SiO2 on biaxially strained Si0.75Ge0.25(001) (in-plane lattice constant of Si), Si dangling bond (backed by two Si and one Ge, a centre of the Pb family) with added SH near the interface, Si0.75Ge0.25 side of interface 1, d = 0.9 Å; DFT-r2SCAN (remark: one site in one model; the site was built around H, so may be tight; a lower structure may be missing; its depth differs with its charge; not checked against measurements); passivation reaction energy (negative if exothermic) exchanging atoms with orthorhombic S8 and H2 molecules (Fermi level at mid-gap of Si0.75Ge0.25) -1.57 eV; passivation reaction energy (negative if exothermic) from H2S, releasing 1/2 H2, Fermi level at mid-gap of Si0.75Ge0.25 -1.29 eV